Calculated properties

Fe5IrAl6 [Cmmm]
functional: r2SCAN
iron 3d density of states at the Fermi energy per eV per iron atom: 0.45
iridium 5d density of states at the Fermi energy per eV per iridium atom: 0.17
aluminum 3p density of states at the Fermi energy per eV per aluminum atom: 0.10

Sc4Rh2PdSn [R-3m]
functional: r2SCAN
scandium 3d density of states at the Fermi energy per eV per scandium atom: 0.46
rhodium 4d density of states at the Fermi energy per eV per rhodium atom: 0.48
palladium 4d density of states at the Fermi energy per eV per palladium atom: 0.24
tin 5s density of states at the Fermi energy per eV per tin atom: 0.031
tin 5p density of states at the Fermi energy per eV per tin atom: 0.29

YNi2Ga2 [I4/mmm]
functional: r2SCAN
yttrium 4d density of states at the Fermi energy per eV per yttrium atom: 0.71
nickel 3d density of states at the Fermi energy per eV per nickel atom: 0.60
gallium 4s density of states at the Fermi energy per eV per gallium atom: 0.044
gallium 4p density of states at the Fermi energy per eV per gallium atom: 0.40

Ti8Ir7Al15 [Imm2]
functional: r2SCAN
titanium 3d density of states at the Fermi energy per eV per titanium atom: 1.09
iridium 5d density of states at the Fermi energy per eV per iridium atom: 0.33
aluminum 3p density of states at the Fermi energy per eV per aluminum atom: 0.23